First-principles data

clean tungsten (110) surface, ordered monolayer of the amine C4H11N (R-NH2 → RNH2*, R = butyl), 4.04 molecules/nm², 2 per cell by rev-vdW-DF2 → number of gauche bonds in the tails 0 per cell, mean number of bonds to the surface 1 per molecule, mean bond length from the molecule's N to the surface's W 2.31 Å
clean molybdenum (110) surface, ordered monolayer of the thiol C12H26S (R-SH → RS* + ½ H2, R = dodecyl), 3.58 molecules/nm², 1 per cell by rev-vdW-DF2 → number of gauche bonds in the tails 0 per cell, mean number of bonds to the surface 3 per molecule, mean bond length from the molecule's S to the surface's Mo 2.47 Å
bare rutile TiO2(110), ordered monolayer of the thiol C8H18S (R-SH → RS* + H*, R = octyl, H* on a surface anion), 5.23 molecules/nm², 2 per cell by rev-vdW-DF2 (remark: sensitive to the slab's thickness; not every molecule is bonded to the surface; protons moved, so the layer isn't quite the equation's product) → number of gauche bonds in the tails 0 per cell, mean number of bonds to the surface 0.5 per molecule, bond length from the molecule's S to the surface's Ti 2.39 Å
bare Cu(111), ordered monolayer of the carboxylic acid C13H23F3O2 (R-COOH → RCOO* + ½ H2, R = 12,12,12-trifluorododecyl), 3.64 molecules per nm², 1 per cell by rev-vdW-DF2 → number of gauche bonds in the tails 0 per cell, mean number of bonds to the surface 2 per molecule, mean bond length from the molecule's O to the surface's Cu 2.00 Å
clean α-Al2O3(0001) surface, ordered monolayer of the sulfonic acid C4H10O3S (R-SO3H → RSO3* + H*, R = butyl, H* on a surface anion), 3.41 molecules/nm², 2 per cell by rev-vdW-DF2 → number of gauche bonds in the tails 0 per cell, mean number of bonds to the surface 1.5 per molecule, mean bond length from the molecule's O to the surface's Al 1.83 Å
bare monoclinic HfO2(-111), ordered monolayer of the thiol C11H24S (R-SH → RS* + H*, R = undecyl, H* on a surface anion), 4.58 molecules per nm², 2 per cell by rev-vdW-DF2 (remark: protons moved, so the layer isn't quite the equation's product) → number of gauche bonds in the tails 0 per cell, mean number of bonds to the surface 1 per molecule, mean bond length from the molecule's S to the surface's Hf 2.75 Å
unfunctionalized TiN(100), ordered monolayer of the phosphonic acid C18H39O3P (R-PO(OH)2 → RPO3* + H2, R = octadecyl), 4.48 molecules/nm², 2 per cell by rev-vdW-DF2 (remark: includes a rearrangement of the surface) → number of gauche bonds in the tails 0 per cell, mean number of bonds to the surface 3 per molecule, mean bond length from the molecule's O to the surface's Ti 1.97 Å
hydroxylated α-quartz SiO2(0001) (9.7 geminal silanols/nm²), ordered monolayer of the silanetriol C11H26O4Si (O-H* + R-Si(OH)3 → O-Si(OH)2R* + H2O, R = 11-hydroxyundecyl), 4.87 molecules/nm², 1 per cell by rev-vdW-DF2 (remark: the silanes aren't cross-linked; includes a rearrangement of the surface) → number of gauche bonds in the tails 0 per cell, mean number of bonds to the surface 1 per molecule, bond length from the molecule's Si to the surface's O 1.64 Å